## orthorhombic Ba3Rh2Ga9 [No. 71]
r2SCAN results
heat of formation: -0.51 eV per atom

## C11H13BrO [P21]
r²SCAN+rVV10 results
heat of formation: -0.12 eV per atom